Computed values

According to r2SCAN, the (0 0 1) surface plane of PbPd5Se2 (I4/mmm) has a surface energy σ of 0.09 J m-2.
At the r2SCAN level, cubic SbTi3 shows a maximum local magnetic moment of 0.59 μ_B, a net magnetization of 0.42 T, an absolute spin polarisation at the Fermi level of 3 % and an energetic preference for ferromagnetism over the lowest-lying alternative ordering of 14 meV per magnetic atom.
At the HSE06+D3 level, GaKTe2 (I-42d) shows a computed direct gap Eg^dir of 2.17 eV, a computed band gap including spin-orbit coupling of 2.02 eV, a theoretical density of 4.53 g/cm^3 and an E_hull (compound itself excluded from the hull) of 77 meV per atom.
According to r2SCAN+rVV10, Ag2S2SiTe (Imm2) has a net magnetic moment μ of 0.00 μB per atom.
According to r2SCAN, CaCu4Ge4HfY (Imm2) has a net magnetic moment μ of 0.00 μB per atom.
According to r2SCAN, the (110) surface of LaZn3Ge (Cmcm) (remark: on (110), N next to La, H to La and Zn) has a dissociation barrier of adsorbed NH3 (r2SCAN) of 1.18 eV, a r²SCAN barrier height Eb for dissociative chemisorption of gaseous NH3 of 0.34 eV and a DFT-r2SCAN transition-state energy for bond cleavage in NH3 of 0.339 eV.
According to r2SCAN, the (3 1 0) surface plane of Ba3O4Sn (Pmn2_1) has a surface energy σ of 0.44 J m-2.
At the r2SCAN level, AsCu2 (P4/nmm) shows a theoretical density of 8.00 g/cm^3, an E_hull (compound itself excluded from the hull) of 16 meV per atom, a cohesive energy of the solid of 3.54 eV per atom and a total density of states (TDOS) at EF of 0.32 per eV per atom.